Calculated properties

cooperite (platinum monosulfide), Si atom occupying a S lattice site, 1 in every 16 substituted | PET-OMat-S (machine-learned potential) | substitutional energy 1.06 eV